{"formula": "adatom of Au on free-standing monolayer WS2 (2H) under 2% biaxial compression", "xc": "r2SCAN+rVV10", "most stable charge with Fermi level in mid gap [e]": 0.00}
{"formula": "SiOCH, modeled as methylated amorphous SiO₂ with 2.8 Si-CH₃ and 1.4 OH per nm²", "case": "reaction O-H* + HfCl4 → O-HfCl3* + HCl, 1.45 nm² cell, gas at 10 Pa", "xc": "transition-state theory on HSE06-D3(BJ)//r2SCAN+rVV10", "remark": "r2SCAN+rVV10 missed its lab check on sticking probabilities; one patch of a glass that a learned potential made; the slab may have a lower form", "Arrhenius activation energy of the reaction from the adsorbed state (250 °C) [eV]": 0.56, "log10 of the rate constant of the reaction from the adsorbed state in s⁻¹ (250 °C)": 7.0, "log10 of the reverse rate constant in s⁻¹ (250 °C)": 9.0, "log10 of the reaction probability per collision (250 °C)": -0.5}
{"formula": "NiSi₂", "sg": "No. 225", "case": "B randomly substituted for Si, 2.9 per 100 lattice sites, or 4% of the Si sites", "xc": "DFT (PBEsol)", "density of states at the Fermi level [states/(eV atom)]": 0.25}
{"formula": "gaseous HfBr4⁻", "case": "doublet, anion of: hafnium tetrabromide", "xc": "ωB97X-D3(BJ)", "Hf-Br distance (center to ligand) [Å]": 2.556, "smallest Br-Hf-Br angle [degrees]": 98, "largest Br-Hf-Br angle [degrees]": 137}
{"formula": "33.3 cation% Sc-doped layered hexagonal AlN (buckling suppressed, dopants filling complete columns parallel to c)", "case": "stress-free, Al32Sc16N48 cell", "xc": "DFT (r2SCAN)", "remark": "not checked against measurements", "energy relative to the wurtzite phase [meV per formula unit]": 119.1}
{"formula": "two-atom system of uncharged Sr and Ir in free space", "case": "lowest electronic state found, classical scattering by the repulsive part of the potential, by centre-of-mass energy", "xc": "scalar-relativistic r2SCAN", "remark": "not checked against measurements", "momentum-transfer cross section (at 100 eV) [Å²]": 4.88, "momentum-transfer cross section (at 300 eV) [Å²]": 3.27, "momentum-transfer cross section (at 1000 eV) [Å²]": 1.91, "momentum-transfer cross section (at 3000 eV) [Å²]": 1.05}
{"formula": "gas-phase elimination of atomic fluorine from FCN⁺ yielding CN⁺", "case": "parent molecule: cyanogen fluoride", "xc": "ωB97M-V//ωB97X-D3(BJ)", "remark": "not checked against measurements", "dissociation energy at 0 K [eV]": 6.29}
{"formula": "zinc-blende CdS", "sg": "No. 216", "case": "Cu incorporated on the Cd sublattice", "xc": "r2SCAN with HSE06 band edges", "remark": "a further charge may be stable; this method missed its lab check", "highest stable charge [e]": 0.00, "lowest stable charge [e]": -1}
{"formula": "free-standing rutile (P42/mnm) GeO₂(101) slab with 6 cation layers", "case": "2×1 cell, with 1 H2O taken up on each face per 46 Å² cell", "xc": "r2SCAN+rVV10", "remark": "not checked against measurements", "mean bond length of OH bound to 2 cations (at the surface) [Å]": 1.93, "mean Bader charge of OH bound to 2 cations (at the surface) [e]": -0.60}
{"formula": "GaInO₄Zn", "sg": "No. 10", "case": "antisite Zn on the Ga sublattice, Ga and Zn ordered in rows, charge 0, spin 1/2, about Cs symmetry, nucleus: Zn with 5 O at 1.96 to 2.17 Å, 2.07 Å from the atom with the most spin, mean of 2 alike", "xc": "r2SCAN on HSE06 geometries", "remark": "the isotropic part lacks core polarization", "isotropic ⁶⁷Zn hyperfine coupling a [MHz]": -14.2, "axial ⁶⁷Zn hyperfine coupling b (A∥ = a + 2b) [MHz]": -1.44}
{"formula": "polar orthorhombic (Pca21) Hf0.5Zr0.5O2 with Ti on 9.38% of the cation sites", "case": "stress-free, one quasi-random Zr15Hf14Ti3O64 cell, single domain, axis 1 the long one and 3 along the polarization as counted from fluorite", "xc": "r2SCAN+rVV10", "clamped-ion piezoelectric constant e33 [C/m²]": 0.65, "internal-strain part of the piezoelectric constant e33 [C/m²]": -3.07, "clamped-ion elastic constant C33 [GPa]": 442}
{"formula": "P solute at the Σ3 (111)[11̄0] STGB in fcc Ir", "case": "substituting for Ir 2.2 Å from the boundary plane, one solute atom per 0.77 nm²", "xc": "DFT (r2SCAN)", "remark": "this method missed its lab check", "segregation energy from a substitutional site in bulk Ir (negative if bound) [eV]": -0.17}
{"formula": "HCl-induced splitting of the Si–N bond in a water-solvated silicon nitride cluster (SiF₃-N(SiH₃)₂)", "case": "3 further explicit waters, etchant at 1 mol/L, its parts already together, associative path", "xc": "DLPNO-CCSD(T)/CBS//B3LYP-D4 plus ωB97M-V/SMD solvation", "remark": "this method missed its lab check; the change with temperature is unreliable; ωB97M-V's Si-N barriers are far below those from measured etch rates", "log10 of the Eyring rate per bond in s⁻¹ (80 °C, 1 mol/L of preassociated etchant)": 2.0}
{"formula": "wurtzite AlN co-doped with Ca (16.7% of cation sites) and Si (16.7% of cation sites)", "case": "(0001) film at 0% biaxial strain, one quasi-random Al32Ca8Si8N48 cell", "xc": "DFT (r2SCAN)", "remark": "the same calculation in r2SCAN+rVV10 missed its lab check", "optical permittivity perpendicular to c": 4.47, "optical permittivity along c": 4.58}
{"formula": "bare Ru(0001)", "case": "C atom (in C11H13Hf; bonded to H, 2 C and Hf; one of 8 alike) of reacted HfCp2Me2 (split into C11H13Hf (on Ru) and CH3 (on Ru)), coverage 0.99 per nm²", "xc": "r2SCAN ΔSCF on r2SCAN+rVV10 geometries", "remark": "its lab check passed, but had no case like this; other products may be lower; a charge-transfer final state, so the main line may lie higher", "core-level C 1s binding energy (from the Fermi level, calibrated to one measured line) [eV]": 284.92}
{"formula": "Si(001)-2×1 with all other surface sites capped by H", "case": "band of the Si-Cl stretch of Cl bonded to Si (mixed with the motion of the slab's own bonds; one mode per cell) at the reacting site before the step Cl* + H* → HCl(g) (with both atoms from the first of two neighbouring top atoms that aren't dimerised (SiH-Cl and SiH-H); each site atom also has an outer H), 2.4 nm² cell", "xc": "r2SCAN+rVV10", "harmonic wavenumber [cm-1]": 533, "harmonic wavenumber with D in place of H [cm-1]": 525}
{"formula": "amorphous 2:3:1 indium-gallium-zinc oxide", "case": "O atom (bonded to 1 In, 1 Ga and 1 Zn; 3.28 Å from the defect) at an O vacancy holding one H (charge -1; as H on metal; the missing O was bonded to 1 In, 2 Ga and 1 Zn; nearest metals Zn at 1.5 Å, Ga at 1.8 Å, Ga at 2.1 Å, Zn at 2.6 Å and In at 3.6 Å)", "xc": "DFT (r2SCAN)", "remark": "such values missed their lab check; a learned potential made the glass; metals trap two of the electrons, and in HSE06 such forms are almost never as stable as charge +1", "quadrupole coupling C_Q of ¹⁷O [MHz]": 5.56, "field-gradient asymmetry η": 0.39}
{"formula": "gaseous Si2", "case": "name: disilicon", "xc": "CCSD(T)//ωB97X-D3(BJ)", "remark": "not checked against measurements", "vertical ionization energy [eV]": 7.87, "vertical electron affinity [eV]": 2.14, "anion vertical detachment energy [eV]": 2.21}
{"formula": "3-atom ruthenium cluster adsorbed on the hydrogen-passivated Si₀.₅Ge₀.₅(100)-(2×1) surface (one H on every dimer atom)", "case": "lowest form found, including any reaction with the surface", "xc": "r2SCAN+rVV10", "remark": "may include a change of the surface itself; an atom lies within the surface; it reacts with the surface, and a lower structure may well be missing", "shortest Ru-Ru distance within the cluster [Å]": 2.50, "shortest distance to a surface H atom [Å]": 1.58, "net Bader charge on the cluster [e]": -1.21, "net Hirshfeld spin moment on the cluster [μB]": 0.0, "adhesion energy against the free cluster frozen in this shape (positive if bound) [eV]": 9.86}
{"formula": "gas-phase DEA reaction MoO₂FCl + e⁻ → MoO₂Cl + F⁻", "xc": "ωB97M-V//ωB97X-D3(BJ)", "remark": "not checked against measurements", "thermochemical threshold energy at 0 K [eV]": 2.15}
{"formula": "gaseous SiH2(SMe)", "case": "name: dihydrido(methanethiolato)silicon", "xc": "PBE0-D3(BJ)//ωB97X-D3(BJ)", "remark": "not checked against measurements", "vertical ionization energy [eV]": 7.87, "adiabatic ionization energy [eV]": 7.04, "vertical electron affinity [eV]": 0.83, "adiabatic electron affinity [eV]": 1.56, "anion vertical detachment energy [eV]": 2.26}
{"formula": "gas-phase adduct of AlH(CH₃)₂ with HCOOH preceding protonolysis to AlH(HCOO)(CH₃) and CH₄", "case": "singlet", "xc": "PBE0-D3(BJ)//ωB97X-D3(BJ)", "remark": "not checked against measurements", "enthalpy at 298 K relative to the separated reactants [kJ/mol]": -84.3}
{"formula": "monoclinic HfO₂", "sg": "No. 14", "case": "Li incorporated on the Hf sublattice, net spin 1 μB at charge 0 and 0 μB at charge -1", "xc": "DD-r2SCAN", "transition level above valence band (0/-1) [eV]": 1.90, "transition level below conduction band (0/-1) [eV]": 4.68}
{"formula": "the gas-phase dissociative electron attachment e⁻ + IrOF3 → IrOF2⁻ + F", "xc": "r2SCAN-D4//ωB97X-D3(BJ)", "remark": "not checked against measurements", "thermochemical threshold energy at 0 K [eV]": 0.40}